[DFT-HSE06] MnGe2Cl6 in C2/m: calculated direct band gap = 3.94 eV